Calculations on Ba4CuAu2 in C2/m with DFT-r2SCAN (remark: doubtful: the cell and its end members may not have kept one structure) yield a ΔH_mix relative to Ba4Au3 (C2/m) and Ba4Cu3 (C2/m) of -0.589 meV atom⁻¹.